First-principles data

RPBE//rev-vdW-DF2 run on overall reaction Mo(CH₂CHCH₂)₄(g) + 6 HCHO(g) → Mo(s) + 6 C₂H₂(g) + 6 CO(g) + 10 H₂(g) (remark: this method missed its lab check, putting depositions too far uphill) finished: reaction energy from total electronic energies = 13.80 eV, Gibbs free energy of reaction at 200 °C and 1 bar partial pressure of each gas = 1.20 eV, Gibbs free energy of reaction at 300 °C and 1 bar partial pressure of each gas = -0.93 eV, Gibbs free energy of reaction at 400 °C and 1 bar partial pressure of each gas = -3.09 eV
r2SCAN+rVV10 run on initially bare amorphous InGaZnO4, after adsorbing 6.0 HBr per nm², 1.16 nm² cell (remark: a rebuilt layer, which a real surface needn't reach; from a provisional projection; one patch of a glass that a learned potential made) finished: mean ICOHP per Br–Ga bond, added Br with 1 Ga neighbours = -6.55 eV, average covalent bond order ICOBI between Br and Ga for newly added Br bonded to 1 Ga = 0.91